Computed values

[PET-MAD-S 1.6+D3(BJ) (machine-learned potential)] MgHgBeS3 in P3m1: GH = 21.06 GPa, Hill-averaged Young's modulus = 57.04 GPa, elastic stiffness coefficient c11 = 86.64 GPa, elastic stiffness coefficient c12 = 47.78 GPa, elastic stiffness coefficient c13 = 45.93 GPa, elastic stiffness coefficient c33 = 150.6 GPa
[r2SCAN+D3(BJ)] C20H10N4O2 in P-1, No. 2, at 2 GPa: directionally averaged hole effective mass (harmonic mean) = 2.606 m_0